hydroxylated (-111) facet of m-HfO2 bearing 2.3 terminal and 2.3 bridging OH groups plus 2.3 adsorbed H2O per nm², surface Hf atom (bonded to 6 O, and to O of the adsorbate; 1.9 Å below the adsorbate-free surface's top heavy atom) beside reacted hexafluoroacetylacetone (enol) (split into C5HF6O2 (on Hf) and H (on O)), coverage 0.76 per nm² by r2SCAN on r2SCAN+rVV10 geometries (remark: other products may be lower) → atoms-in-molecules (AIM) charge on Hf in the ground state 2.70 e, Q_Bader of Hf (final state, incl. core-hole charge) 2.85 e